Relaxed structures from a DFT study of the reaction InCl3(g) → InCl2* + Cl* (dissociative adsorption; InCl2 goes to the Si rest atom and Cl to the Si adatom) at an adatom and the nearest rest atom (bare Si and bare Si) on clean Si(111)-2×2 with adatoms

They can include metastable forms and reference structures, such as a clean host or a free molecule. Learned potentials proposed many of the starting structures, and made any amorphous part.

A slab (Cl3H12InSi99), relaxed in r2SCAN+rVV10 with the first 36 atoms held:
115
Lattice="13.3149 0 0 6.6575 11.5311 0 0 0 30" pbc="T T F"
H 0 0 6
H 6.657 0 6
H 3.329 1.922 6
H 9.986 1.922 6
H 6.658 3.844 6
H 13.315 3.844 6
H 3.329 5.766 6
H 9.986 5.766 6
H 6.657 7.687 6
H 13.315 7.687 6
H 9.986 9.609 6
H 16.644 9.609 6
Si 0 0 7.49
Si 6.657 0 7.49
Si 3.329 1.922 7.49
Si 9.986 1.922 7.49
Si 6.658 3.844 7.49
Si 13.315 3.844 7.49
Si 3.329 5.766 7.49
Si 9.986 5.766 7.49
Si 6.657 7.687 7.49
Si 13.315 7.687 7.49
Si 9.986 9.609 7.49
Si 16.644 9.609 7.49
Si 2.219 0 8.275
Si 8.877 0 8.275
Si 5.548 1.922 8.275
Si 12.205 1.922 8.275
Si 2.219 3.844 8.275
Si 8.877 3.844 8.275
Si 5.548 5.766 8.275
Si 12.205 5.766 8.275
Si 8.877 7.687 8.275
Si 15.534 7.687 8.275
Si 5.548 9.609 8.275
Si 12.205 9.609 8.275
Si 2.212 0.006 10.639
Si 5.544 1.922 10.585
Si 12.208 1.922 10.638
Si 15.526 3.838 10.639
Si 8.877 3.851 10.636
Si 5.555 5.768 10.639
Si 12.207 5.769 10.586
Si 8.874 7.686 10.639
Si 15.532 7.689 10.639
Si 5.549 9.606 10.586
Si 12.213 9.607 10.638
Si 15.535 11.524 10.636
Si 4.448 0.019 11.39
Si 7.737 1.922 11.38
Si 4.448 3.825 11.39
Si 11.115 3.874 11.394
Si 14.398 5.765 11.405
Si 4.45 7.709 11.403
Si 11.108 7.666 11.402
Si 7.74 9.61 11.405
Si 17.772 11.501 11.394
Si 14.42 1.922 11.459
Si 7.77 5.768 11.452
Si 14.428 9.606 11.452
Si 4.475 0.055 13.745
Si 7.714 1.922 13.72
Si 4.475 3.79 13.745
Si 11.132 3.907 13.738
Si 17.79 11.469 13.738
Si 14.403 1.922 13.837
Si 7.78 5.783 13.825
Si 14.341 5.757 13.764
Si 11.131 7.615 13.76
Si 17.788 7.761 13.76
Si 7.684 9.619 13.764
Si 14.438 9.593 13.825
Si 9.997 1.922 14.175
Si 16.639 5.772 14.187
Si 9.982 9.603 14.187
Si 3.312 1.922 14.617
Si 6.676 3.858 14.607
Si 13.334 11.517 14.607
Si 13.307 0.011 14.684
Si 13.307 3.833 14.684
Si 9.982 5.757 14.674
Si 6.66 7.683 14.666
Si 13.318 7.693 14.666
Si 16.639 9.618 14.674
Si 9.985 1.924 16.41
Si 16.624 5.781 16.463
Si 9.966 9.601 16.464
Si 3.325 1.924 17.019
Si 6.684 3.847 16.997
Si 13.343 11.53 16.997
Si 13.198 3.941 17.095
Si 10.122 5.747 17.08
Si 13.239 7.551 17.074
Si 6.583 7.825 17.074
Si 16.779 9.632 17.081
Si 19.853 11.435 17.095
Si 8.995 0.16 17.637
Si 8.994 3.688 17.636
Si 15.549 3.975 17.607
Si 5.42 5.79 17.597
Si 15.586 7.609 17.587
Si 8.929 7.769 17.587
Si 12.077 9.587 17.596
Si 8.89 11.404 17.607
Si 5.564 1.922 17.688
Si 11.991 1.923 17.666
Si 12.195 5.765 18.189
Si 18.853 9.611 18.19
Si 3.334 5.777 18.884
Si 9.991 9.6 18.884
Si 9.935 1.924 19.051
In 5.817 1.924 20.227
Cl 9.733 1.928 21.114
Cl 5.858 3.892 21.494
Cl 12.556 11.489 21.494
